Computed values

* NH₂NH* on Ir(211): rev-vdW-DF2 smallest bond length between N of the adsorbate and Ir of the surface 2.10 angstrom, N–H bond length in the adsorbate 1.03 angstrom, intramolecular N–N bond length of the adsorbed species 1.47 angstrom